DFT results

| Crystal | Space group | Case | Theory | Remark | Result |
|---|---|---|---|---|---|
| InGaPAs | R3m | (11-20)-oriented surface, 4.1 Å film | GLLB-SC | - | calculated smallest direct gap 2.874 eV |
| gray antimony (Sb) | - | (0001)-oriented surface, 14.7 Å film | LDA (VWN) | doubtful: it includes the strain energy of another functional's geometry | surface energy per unit area 0.4 J/m² |